Computed values

When Ge2SbAsTe5 in P3m1 is calculated with r2SCAN+D4, the computed monolayer E_g,dir − E_g is 0.08 eV, the monolayer ionization potential is 4.75 eV, the work function difference ΔΦ between the two faces of a free-standing layer is 0.04 eV, the computed band gap shift of the free-standing single layer relative to the bulk is 0.27 eV and the 2D magnetization M_2D of a freestanding layer is 0 μB per nm².
We ran r2SCAN on InCl (indium(I) chloride) in P4/nmm, tetragonal and found that its computed monolayer E_g,dir − E_g is 0.04 eV, its monolayer ionization potential is 5.56 eV, its work function difference ΔΦ between the two faces of a free-standing layer is 0.00 eV, its computed band gap shift of the free-standing single layer relative to the bulk is 1.20 eV and its 2D magnetization M_2D of a freestanding layer is 0 μB per nm².
We ran r2SCAN+rVV10 on SbTe₂ in C2/m, monoclinic and found that its computed monolayer E_g,dir − E_g is 0.18 eV, its monolayer ionization potential is 4.45 eV, its work function difference ΔΦ between the two faces of a free-standing layer is 0.00 eV, its computed band gap shift of the free-standing single layer relative to the bulk is 0.73 eV and its 2D magnetization M_2D of a freestanding layer is 0 μB per nm².
When BOF (boron oxyfluoride) in Pmn2₁, orthorhombic is calculated with r2SCAN+D4, the computed monolayer E_g,dir − E_g is 0.00 eV, the monolayer ionization potential is 10.78 eV, the work function difference ΔΦ between the two faces of a free-standing layer is 0.00 eV, the computed band gap shift of the free-standing single layer relative to the bulk is 0.09 eV and the 2D magnetization M_2D of a freestanding layer is 0 μB per nm².